Q: What does HSE06 give for NaIrSe2 (R-3m)?
A: The highest Γ-point phonon frequency of the simulation cell is 227.9 cm^-1.

Q: What does r2SCAN give for Cr2Sn3Ge (Amm2, orthorhombic)?
A: The highest Γ-point phonon frequency of the simulation cell is 262.1 cm^-1 and the ΔE_mix vs. I4/mmm CrSn2 and I4/mmm CrGe2 is 45.35 meV/atom.

Task: estimate the AM05 result for BeSiBiSb (Cc).
Answer: highest Γ-point phonon frequency of the simulation cell 502.5 cm^-1

Q: What does optPBE-vdW give for BeF2 (I-42d, tetragonal)?
A: The highest Γ-point phonon frequency of the simulation cell is 778.9 cm^-1.

Q: What does r2SCAN give for Rh2As2SeS (P21)?
A: The highest Γ-point phonon frequency of the simulation cell is 361.3 cm^-1 and the ΔE_mix vs. P213 RhAsS and P213 RhAsSe is 12.08 meV/atom.

Task: estimate the HSE06 result for Cs2Na2PoTe (Imma, orthorhombic).
Answer: highest Γ-point phonon frequency of the simulation cell 171.0 cm^-1 and ΔE_mix vs. P4/nmm CsNaPo and P4/nmm CsNaTe 1.454 meV/atom

Task: estimate the LDA result for post-perovskite MgGeO3.
Answer: highest Γ-point phonon frequency of the simulation cell 750.0 cm^-1

Task: estimate the r2SCAN result for Nb8Ni3Ru (C2/m, monoclinic) (remark: doubtful: the cells may differ in a second way, such as a distortion that only some of them made, so their differences needn't come from the stated change).
Answer: highest Γ-point phonon frequency of the simulation cell 259.0 cm^-1

Task: estimate the rVV10 result for CdHg2S3 (P1, triclinic).
Answer: highest Γ-point phonon frequency of the simulation cell 315.3 cm^-1 and ΔE_mix vs. P3221 HgS and P3221 CdS 9.991 meV/atom

Q: What does HSE06 give for MgSb2 (I4_122, tetragonal)?
A: The highest Γ-point phonon frequency of the simulation cell is 246.8 cm^-1.

Q: What does PBEsol give for Cd8S2Te5Se (P1, triclinic)?
A: The highest Γ-point phonon frequency of the simulation cell is 263.9 cm^-1, the ΔE_mix vs. Pmn21 Cd4SSe3 and Pmn21 Cd4STe3 is 2.699 meV/atom and the directionally averaged hole effective mass (harmonic mean) is 0.201 mₑ.

Q: What does PET-OMat-S (machine-learned potential) give for MoRuIrSi3 (Pmm2, orthorhombic)?
A: The highest Γ-point phonon frequency of the simulation cell is 351.2 cm^-1.

Q: What does r2SCAN+D3(BJ)-ATM give for ZnCd2C3N6 (C2/m, monoclinic)?
A: The highest Γ-point phonon frequency of the simulation cell is 2056 cm^-1.

Task: estimate the PBEsol result for CaSn3PbS5 (Imm2, orthorhombic).
Answer: highest Γ-point phonon frequency of the simulation cell 243.3 cm^-1

Task: estimate the PET-OMAD-S (machine-learned potential) result for HfTiTa2Ge2 (P4mm, tetragonal).
Answer: highest Γ-point phonon frequency of the simulation cell 255.2 cm^-1 and ΔE_mix vs. P4/nmm HfTaGe and P4/nmm TiTaGe 8.597 meV/atom

Task: estimate the PET-OMat-S+D3(BJ) (machine-learned potential) result for ScClI2 (Cm).
Answer: highest Γ-point phonon frequency of the simulation cell 420.5 cm^-1